DFT results

elpasolite Rb2NaBiF6 by HSE06 hybrid DFT -> magnetization M 0.0 μB/atom
K1 Na2 O4 P1 in P-1 by HSE06 hybrid DFT -> computed E_gap 6.2 eV
MgCo2O4 in Fd-3m by r2SCAN+U -> formation energy -1.8 eV per atom
Li8Ca3ZnF16 in P4/nmm by r2SCAN meta-GGA -> mass per unit volume 3.14 g/cm³, decomposition energy (negative if stable) 31 meV per atom, atomisation energy per atom 4.65 eV per atom
Na3 O4 V1 in Pmn21, temperature: 300 by Boltzmann equation in r2SCAN -> κ_l,avg at T = 300 K (r²SCAN) 3.6 W/(m K)
Ba1 Nb1 S3 in P63/mmc by r2SCAN+rVV10 -> average volume per atom 23 Å3/atom
Bi1 Li3 Te3 in R3c by G0W0 with spin-orbit coupling -> computed E_gap 2.1 eV
Cu1 La1 Pb1 S3 in Cmcm by an optimally tuned hybrid (PBE-based) -> optimally tuned short-range exact-exchange fraction 23.6 %, WF spread Ω for the orbital used to tune the hybrid 0.80 Å²
Be10 P2 Se7 in I-4m2 by r2SCAN+rVV10 -> average volume per atom 16 Å3/atom
Ba1 F6 Lu1 Na1 in I-4 by r2SCAN meta-GGA -> mass per unit volume 4.67 g/cm³, decomposition energy (negative if stable) 119 meV per atom, atomisation energy per atom 5.32 eV per atom
Ge1 Mo1 Si1 in P4/nmm by r2SCAN meta-GGA -> formation energy -0.3 eV per atom
PbAs in Fm-3m by GGA-PBEsol -> magnetization M 0.0 μB/atom
CuS in Amm2 by r2SCAN meta-GGA -> formation energy -0.3 eV per atom; vs experimental value: CuS (P63/mmc): formation enthalpy = -53.14 kJ/mol (298 K)
F3 K1 in I4/mcm by vdW-DF3-opt2 -> mass per unit volume 2.56 g/cm³, decomposition energy (negative if stable) 13 meV per atom
As4 Cs2 O7 in Imm2 by r2SCAN+rVV10 -> mass per unit volume 3.93 g/cm³, atomisation energy per atom 4.06 eV per atom
2H-MoTe2 in P63/mmc by r2SCAN meta-GGA -> hole effective mass in the heaviest direction 1.83 m0, vertical energy spacing from the valence band edge to the next band below 0.45 eV, minimum interband spacing to the next-higher band over near-edge electron states 0.46 eV, smallest energy separation to the next band among states near the valence band maximum 0.02 eV, direction-averaged effective mass of electrons or holes, whichever is heavier (r2SCAN) 1.24 m0, e–h directional contrast at the r²SCAN level 1.8